Relaxed structures from a DFT study of Ga on As's site near the interface of Al2O3 on cation-terminated In0.5Ga0.5As(001)

They can include metastable forms and reference structures, such as a clean host or a free molecule. Learned potentials proposed many of the starting structures, and made any amorphous part.

A periodic cell (Al116As95Ga57H4In56O196), relaxed in HSE06:
524
Lattice="11.849 11.7451 0 -11.849 11.7451 0 0.4268 0.5867 31.418" pbc="T T T"
In -5.268 5.739 0.019
Ga -2.763 3.152 0.055
O -3.488 10.921 0.052
In -11.324 11.858 0.149
In -5.451 17.57 0.101
O 7.915 10.645 0.165
Ga 2.65 3.419 0.309
In -0.439 6.673 0.255
In 6.147 11.87 0.449
In -0.548 18.38 0.372
Ga -2.736 12.661 0.469
Ga 3.118 15 0.459
Ga -4.389 14.539 0.629
Ga 2.955 9.228 0.931
Ga -8.796 9.31 0.938
Ga 8.973 9.306 0.902
Ga -2.756 9.368 0.886
As -1.586 4.761 1.631
As 4.305 4.89 1.565
As -1.77 16.439 1.624
As 4.573 16.614 1.643
As -4.285 7.607 1.735
As -7.194 10.939 1.692
As 7.693 13.575 1.668
As 1.525 7.534 1.844
As 7.567 7.509 1.848
As 1.606 19.285 1.773
As 10.59 10.78 1.924
As -10.116 13.456 1.858
As 1.73 13.502 1.884
As 4.484 10.687 2.048
As -1.206 10.847 2.03
In -5.771 15.085 2.858
In 0.025 15.14 3.012
In 0.071 3.26 3.106
In -5.946 9.175 3.115
In 6.046 15.059 3.136
Ga -2.936 6.158 3.226
Ga 3.067 6.158 3.241
Ga 9.069 12.137 3.247
Ga 3.097 17.936 3.216
In 6.044 9.016 3.336
Ga -8.659 12.05 3.304
Ga -2.819 17.864 3.312
In 0.187 20.88 3.331
In 0.174 9.1 3.444
Ga 3.04 12.151 3.425
Ga -2.514 11.8 3.783
As -7.279 13.647 4.59
As 1.714 16.42 4.627
As -1.498 1.891 4.721
As -4.246 4.703 4.725
As 1.69 4.668 4.654
As -1.534 7.611 4.73
As -7.441 7.707 4.693
As 7.675 10.592 4.668
As 4.516 13.603 4.734
As -4.289 16.412 4.677
As -1.484 19.422 4.73
As 4.359 7.649 4.762
As -4.28 10.48 4.761
As -10.076 10.619 4.768
As -1.449 13.709 4.768
As 1.743 10.606 4.856
In 0.113 0.357 6.132
Ga 3.128 3.246 6.108
In -5.845 6.216 6.133
In -5.822 12.124 6.138
In 0.146 17.926 6.119
Ga -2.864 3.279 6.215
In 0.128 6.149 6.151
In 6.028 6.162 6.151
Ga -8.774 9.142 6.22
Ga -2.876 9.061 6.24
Ga 9.015 9.145 6.181
In 6.075 12.047 6.152
In 0.105 12.125 6.22
Ga -2.931 15.045 6.226
Ga 3.08 15.028 6.16
Ga 3.083 9.12 6.284
As 1.738 1.797 7.604
As 4.426 4.721 7.633
As 7.616 7.666 7.618
As -7.386 10.625 7.639
As -1.5 10.595 7.636
As 10.373 10.63 7.626
As -1.481 16.493 7.627
As 4.432 16.492 7.632
As 1.703 19.393 7.646
As -1.476 4.725 7.664
As -4.255 7.622 7.683
As 1.68 7.631 7.669
As 4.474 10.613 7.671
As -4.227 13.514 7.677
As 7.632 13.522 7.66
As 1.728 13.563 7.664
In 0.13 3.231 9.096
Ga -2.851 6.174 9.126
Ga 3.068 6.164 9.108
In -5.836 9.138 9.12
In 0.078 9.115 9.107
In 6.039 9.11 9.123
Ga -2.858 12.043 9.129
Ga -8.782 12.065 9.095
Ga 3.078 12.066 9.118
Ga 9.01 12.057 9.118
In -5.833 15.004 9.108
In 0.087 15.01 9.108
In 6.021 15.007 9.091
Ga 3.065 17.934 9.105
Ga -2.849 17.956 9.082
In 0.086 20.87 9.082
As -4.223 4.715 10.58
As 1.686 4.728 10.577
As -1.49 7.634 10.597
As 4.443 7.616 10.577
As -10.173 10.591 10.55
As -4.22 10.568 10.593
As 1.677 10.589 10.557
As 7.641 10.574 10.579
As -7.423 13.533 10.575
As -1.481 13.513 10.587
As 4.436 13.544 10.577
As 10.382 13.515 10.587
As -4.213 16.482 10.553
As 1.682 16.488 10.57
As -1.485 19.392 10.577
As 4.439 19.373 10.582
Ga -2.84 3.257 12.027
Ga 3.049 3.26 12.015
Ga 3.022 9.074 11.978
Ga 8.979 9.08 12.042
In -5.794 12.085 12.023
In 6.067 12.082 12.016
Ga -2.85 15.015 12.016
Ga 3.043 15.015 12.008
Ga 3.013 20.827 11.98
In -5.795 6.185 12.074
In 0.11 6.176 12.082
In 6.062 6.179 12.07
Ga -2.878 9.072 12.052
In 0.1 12.036 12.071
In 11.951 12.03 12.072
In 0.102 17.935 12.075
As -7.44 10.546 13.362
As 4.418 10.545 13.356
As 1.667 1.84 13.493
As -1.471 4.681 13.548
As 4.436 4.693 13.493
As -1.518 10.526 13.504
As 10.331 10.526 13.509
As -4.212 13.585 13.489
As 1.667 13.591 13.489
As 7.641 13.575 13.496
As -1.475 16.434 13.54
As 4.428 16.442 13.494
As -4.189 7.609 13.591
As 1.683 7.668 13.556
As -4.183 19.358 13.581
As 1.673 19.419 13.557
Ga -8.766 12.04 14.767
Ga 3.089 12.042 14.756
Ga 3.069 6.144 14.946
In -5.864 9.162 14.885
In 5.993 9.16 14.882
Ga -2.857 12.066 14.893
Ga 8.994 12.06 14.907
Ga 3.056 17.892 14.945
In -0.031 9.018 15.048
In -5.864 14.97 14.998
In 5.981 14.968 14.992
In 0.093 3.247 15.088
Ga -2.816 6.088 15.074
In 0.089 15 15.081
Ga -2.818 17.839 15.074
In -0.036 20.766 15.057
As -10.244 10.72 16.218
As 1.614 10.717 16.206
As -4.395 10.782 16.303
As 7.455 10.774 16.315
As -7.323 13.249 16.332
As 4.524 13.249 16.33
As 4.519 7.588 16.383
As 4.504 19.337 16.38
As 1.774 4.718 16.491
As -1.474 13.376 16.478
As 10.379 13.373 16.489
As -4.198 16.308 16.53
As 7.651 16.301 16.524
As 1.763 16.47 16.495
As -1.444 7.462 16.673
As -1.45 19.211 16.683
Ga 2.905 9.065 17.407
Ga 2.895 20.812 17.416
Ga -3.095 9.114 17.476
Ga 8.751 9.114 17.505
Ga -8.77 14.667 17.634
Ga 3.07 14.668 17.628
In -5.439 6.448 17.782
In 6.416 6.451 17.808
In 0.415 0.512 17.998
In 0.42 12.26 17.974
Ga -2.975 14.588 18.002
Ga 8.874 14.585 18.007
O 1.545 8.004 18.154
O 1.532 19.756 18.169
In 0.502 6.196 18.297
In -5.753 12.149 18.267
In 6.098 12.146 18.27
In 0.491 17.946 18.31
O -4.47 8.162 18.369
O 7.386 8.158 18.409
O 1.633 2.123 18.585
O 1.621 13.876 18.585
O 7.862 13.242 18.92
O -3.994 13.253 18.919
O 4.339 15.085 18.945
H -2.219 3.726 19.039
O -7.501 15.084 18.953
H -2.209 15.462 19.038
O -9.019 10.029 19.097
O 2.835 10.025 19.088
O -3.089 10.152 19.105
O 8.76 10.156 19.13
O 3.391 6.019 19.522
O 3.369 17.764 19.52
Al 1.385 8.985 19.587
O -7.478 12.45 19.598
O 4.364 12.446 19.587
Al 1.373 20.743 19.598
Al -4.619 9.292 19.736
O 5.747 10.25 19.688
O -6.105 10.252 19.669
O 0.738 4.611 19.754
Al 4.598 4.841 19.802
O -0.315 9.328 19.833
Al 7.234 9.292 19.775
O 0.72 16.362 19.769
Al 4.583 16.589 19.79
O -5.757 17.568 19.802
O 6.07 17.58 19.775
O -0.184 11.753 19.892
O 11.67 11.753 19.919
O -0.325 21.077 19.859
Al 1.175 2.95 20.07
Al -1.639 10.616 20.098
Al 10.21 10.622 20.125
Al -7.784 10.793 20.142
Al 4.065 10.791 20.139
Al 1.168 14.702 20.074
O -0.031 6.944 20.452
O -0.047 18.695 20.466
Al -7.447 14.002 20.565
Al 4.401 13.997 20.557
Al -3.797 13.224 20.732
Al 8.051 13.212 20.735
O -0.349 2.481 20.833
O 2.306 8.317 20.942
O 6.305 13.95 20.885
O -5.54 13.963 20.9
O -0.352 14.229 20.854
Al 3.12 6.802 21.007
Al 3.108 18.563 20.998
O 2.289 20.076 20.955
O 2.626 2.923 21.084
O -2.241 12.22 21.086
O 9.611 12.219 21.105
O 2.624 14.674 21.079
Al 0.483 5.499 21.235
O -4.634 8.2 21.169
O 7.212 8.2 21.214
Al 0.47 17.254 21.249
Al -5.627 6.705 21.343
Al -0.813 8.321 21.316
Al -0.82 20.071 21.343
Al 6.226 6.697 21.374
O -2.229 9.517 21.385
O -7.073 15.769 21.386
O 4.776 15.767 21.372
O -2.241 21.268 21.413
O -3.245 14.837 21.498
O 8.603 14.826 21.493
Al -0.389 12.539 21.561
Al 11.461 12.553 21.598
O -8.637 10.633 21.801
O 3.206 10.629 21.793
Al -1.522 3.261 21.946
O -4.46 11.944 21.903
O 7.385 11.927 21.904
Al -5.092 15.437 21.909
Al 6.746 15.426 21.89
O 2.143 5.644 21.993
O 4.576 6.891 21.993
Al -1.525 15.019 21.963
O 2.139 17.408 21.994
O 4.575 18.657 21.976
O 4.338 12.948 22.147
O -0.867 4.892 22.217
O -7.507 12.961 22.157
O -0.876 16.653 22.239
O 6.957 17.172 22.336
Al 3.095 4.064 22.434
O -1.929 7.369 22.446
O -10.578 12.667 22.377
O 1.259 12.675 22.367
Al 3.098 15.823 22.421
O -4.883 17.177 22.383
Al -3.328 8.534 22.46
O 0.369 9.019 22.495
Al 2.186 9.242 22.462
O -1.93 19.119 22.48
Al -3.329 20.278 22.503
O 0.358 20.763 22.531
Al 2.174 21.003 22.477
Al 6.021 12.839 22.572
Al -5.821 12.86 22.571
Al -2.827 11.479 22.779
Al 9.023 11.466 22.788
Al -8.942 12.135 22.784
Al 2.896 12.134 22.78
O -0.939 11.419 22.973
O 10.907 11.412 22.999
O -0.819 2.334 23.283
O -0.839 14.134 23.325
O 6.558 14.437 23.336
O -5.278 14.45 23.357
Al -1.567 6.001 23.464
Al -1.569 17.754 23.506
O 1.625 3.726 23.594
O 2.911 8.072 23.61
O -3.287 9.944 23.631
O 1.628 15.488 23.572
O 2.923 19.848 23.616
O 4.177 4.706 23.725
O 8.581 9.944 23.668
O 4.17 16.484 23.706
Al 1.036 2.048 23.779
Al 3.831 6.524 23.807
O -4.221 7.658 23.79
Al -0.031 10.183 23.78
Al 1.017 13.819 23.755
Al 3.842 18.303 23.775
Al -0.041 21.927 23.822
O -2.951 12.871 23.946
O 8.89 12.873 23.938
O -4.185 19.405 23.859
Al -4.554 5.963 24.028
O 1.788 10.279 24.064
Al -4.573 17.716 24.087
O 1.78 22.034 24.085
O -2.886 5.149 24.237
O -5.646 12.213 24.318
O 6.211 12.206 24.335
O -9.024 13.007 24.344
O 2.823 13.012 24.333
O -2.877 16.903 24.31
O -0.112 6.33 24.438
O -0.105 18.085 24.466
Al -4.453 13.501 24.566
Al 7.389 13.506 24.551
Al 1.184 5.09 24.697
O 5.333 6.792 24.695
Al 1.198 16.85 24.676
O 5.3 18.549 24.723
Al 10.324 13.424 24.927
Al -1.531 13.459 24.962
Al -3.679 8.904 25.053
Al 2.389 8.919 25.072
Al 8.218 8.918 25.106
Al 2.387 20.671 25.089
O 0.26 1.439 25.237
O 2.615 5.94 25.215
O -0.867 9.492 25.162
O 0.265 13.226 25.223
Al 5.055 16.372 25.246
O 6.806 16.52 25.24
O 2.622 17.735 25.194
O -0.844 21.27 25.245
O -5.502 9.509 25.322
Al -6.782 16.317 25.254
O -5.031 16.514 25.308
O 6.383 9.528 25.356
O -2.41 7.537 25.569
O -2.369 19.275 25.637
Al -3.311 4.139 25.738
Al -0.481 7.726 25.689
Al -5.732 11.199 25.744
O -1.607 3.356 25.834
Al 5.418 8.149 25.838
Al 6.139 11.214 25.793
Al 3.753 13.158 25.833
Al -3.282 15.887 25.808
Al -0.464 19.471 25.752
Al -6.466 8.15 25.877
Al -8.126 13.142 25.861
O -3.922 14.234 26.018
O 7.859 14.246 26.013
O -7.175 14.695 26.008
O 4.596 14.763 25.997
O -1.562 15.118 25.954
O 1.222 8.283 26.206
O 3.729 8.672 26.176
O 1.225 20.044 26.226
O 3.711 20.474 26.217
O 1.047 4.269 26.274
O -2.08 12.243 26.295
O 9.767 12.243 26.296
O 1.124 16.036 26.255
O -7.241 11.727 26.484
O 4.625 11.75 26.472
O -3.29 9.7 26.638
Al -1.597 10.485 26.594
O 8.591 9.697 26.696
Al 10.287 10.496 26.702
Al 0.764 1.012 26.829
Al 0.795 12.699 26.762
O 4.491 5.326 26.858
O 0.303 11.067 26.851
Al 2.634 16.959 26.916
O 4.512 17.096 26.874
Al 2.608 5.047 26.982
Al -0.394 3.64 27.1
O -0.742 6.546 27.064
Al -2.509 6.666 27.093
O -5.315 7.503 27.103
O 6.532 7.508 27.096
O -4.873 11.977 27.105
O 2.451 13.117 27.085
O -9.416 13.156 27.107
Al -0.248 15.354 27.148
O -0.72 18.223 27.109
Al -2.481 18.356 27.139
O 0.247 22.897 27.077
O 7.002 12.005 27.173
O -3.206 5.076 27.277
Al -3.456 13.043 27.406
Al 8.467 13.048 27.383
O -3.183 16.758 27.401
Al 2.631 7.992 27.544
Al 2.592 19.86 27.612
Al -7.026 15.392 27.75
Al 4.785 15.348 27.773
O -0.252 2.041 27.879
O 1.916 6.387 27.95
O -0.178 13.716 27.864
Al -4.25 8.904 28.011
Al 7.604 8.866 28.041
O 1.908 18.226 27.962
Al 5.539 6.38 28.138
O -1.062 9.446 28.101
Al 5.558 18.085 28.135
O 3.084 3.732 28.167
O 3.031 15.689 28.227
O -1.033 21.18 28.22
Al 0.483 10.193 28.336
Al -6.397 11.726 28.264
Al 5.53 11.859 28.335
Al 0.253 6.197 28.45
O 4.152 7.544 28.421
O -5.916 9.763 28.351
O 5.985 9.801 28.415
O 4.864 13.712 28.432
O 4.145 19.291 28.42
O -3.017 7.54 28.477
O 8.574 14.432 28.518
O 6.152 16.356 28.518
Al 0.271 17.933 28.511
O -3.018 19.23 28.5
O 2.004 9.345 28.644
O -6.887 13.815 28.59
O -5.758 16.446 28.554
Al 0.374 22.118 28.624
O -0.078 4.479 28.679
Al 3.195 13.206 28.702
Al -8.763 13.614 28.748
O -3.865 14.356 28.651
Al 7.908 15.989 28.737
O 0.258 16.162 28.731
O 1.959 21.249 28.714
O -2.513 12.184 28.811
O 9.307 12.116 28.861
Al -4.04 16.061 28.871
O 3.798 11.587 29.069
O -8.109 11.815 29.072
Al -0.879 12.74 29.182
Al 10.727 13.058 29.277
Al -1.87 8.549 29.434
Al -6.686 8.576 29.42
Al 5.154 8.614 29.418
O -3.444 9.617 29.492
O 8.415 9.557 29.495
O 0.355 11.501 29.487
Al 1.796 15.556 29.526
Al -1.882 20.229 29.479
O -5.651 7.165 29.732
O -0.405 7.236 29.651
O 6.207 7.236 29.727
O -5.301 11.899 29.714
O -0.442 18.901 29.728
Al 2.917 10.325 29.817
Al -8.833 10.448 29.806
Al 8.156 11.217 29.835
Al -3.675 11.29 29.835
O 6.571 12.022 29.837
O 2.022 13.816 29.838
O -0.007 23.455 29.761
O 1.743 2.096 29.91
Al 0.672 3.517 30.015
O -3.55 4.796 30.429
In -5.571 13.85 30.356
O -0.942 2.667 30.537
O 4.113 9.289 30.636
O -7.665 9.37 30.593
O -3.884 16.547 30.624
H -7.716 15.092 30.739
O -0.828 13.469 30.775
O 2.214 16.424 30.938
O 1.479 4.666 31.041
O -1.371 8.899 31.137
H 4.598 14.671 31.108
O -1.435 20.589 31.185
O -9.653 10.817 31.295
O 2.189 10.841 31.318
In 1.07 12.627 31.413
